Calculated properties

Crystal, Space group, System, Method, Remark, Result
Pt5Zn, P4/mmm, "(101) surface, 10.7 Å film", DFT-HSE06, doubtful, density of states within about 0.2 eV of the Fermi level 0.688 states/eV per atom
tetragonal SrCuGe, P4/nmm, "Geᵢ×, 24-atom supercell, elemental reference states", DFT-r2SCAN, -, formation energy 1.32 eV